{"formula": "CoHf₄Si", "sg": "P4/mcc", "xc": "DFT-r2SCAN", "remark": "the magnetic order is undecided", "net magnetic moment [μB/atom]": 0.00}
{"formula": "Al₃Mn₂", "sg": "P4₁32", "xc": "DFT-r2SCAN", "net magnetic moment [μB/atom]": 0.00}
{"formula": "AlRhO3", "sg": "R-3", "xc": "DFT-r2SCAN", "net magnetic moment [μB/atom]": 0.00}
{"formula": "NdPrTe₂", "sg": "R3m", "xc": "r²SCAN+rVV10", "remark": "4f moments left out", "net magnetic moment [μB/atom]": 0.00}
{"formula": "Bi₂Mg", "sg": "R-3m", "xc": "r²SCAN+rVV10", "net magnetic moment [μB/atom]": 0.00}
{"formula": "Y₄SrGe₃Si₂O₁₇", "sg": "P2₁/m", "xc": "DFT-HSE06", "net magnetic moment [μB/atom]": 0.00}
{"formula": "ordered Ta₀.₅Nb₁.₅O₃", "sg": "R-3", "xc": "DFT-HSE06", "net magnetic moment [μB/atom]": 0.00}
{"formula": "orthorhombic Cu₃LaBa₂O₇", "xc": "DFT-r2SCAN", "net magnetic moment [μB/atom]": 0.00}
{"formula": "GeOS", "sg": "I212121", "xc": "DFT-r2SCAN", "net magnetic moment [μB/atom]": 0.00}
{"formula": "Hf₈C₅", "sg": "R-3m", "xc": "DFT-r2SCAN", "net magnetic moment [μB/atom]": 0.00}
{"formula": "La₂SO₁₀Se₂", "sg": "C2/c", "xc": "DFT-r2SCAN", "net magnetic moment [μB/atom]": 0.00}
{"formula": "AlBe₈Mg₂LiN₈", "sg": "C2/m", "xc": "DFT-HSE06", "net magnetic moment [μB/atom]": 0.00}